monoclinic Sr2Y2Au2SeS5 (space group Pm) by r²SCAN -> alloy formation enthalpy from the P21/m parent compounds SrYAuSe3 and SrYAuS3 17.93 meV atom⁻¹